DFT results

Calculations on RbSmP4O12 (space group C2/c, monoclinic) with DFT-r2SCAN yield an average second-order on-site IFC of Rb atoms of 34 N/m, an average second-order on-site IFC of Sm atoms of 220 N/m, an average second-order on-site IFC of P atoms of 1035 N/m and an average second-order on-site IFC of O atoms of 387 N/m.